BiCa₄Te₂I(100) surface (I4/mmm, no. 139), 12.7 Å thin film; HSE; theoretical VBM–CBM gap: 1.92 eV
MoV₂Ge₆(001) surface (C222, no. 21), 19.7 Å thin film; HSE; theoretical VBM–CBM gap: 0.00 eV
YWN2 (Pnma); HSE; theoretical VBM–CBM gap: 0.00 eV
SnMgCs₂ (Cmcm, no. 63); HSE; theoretical VBM–CBM gap: 0.72 eV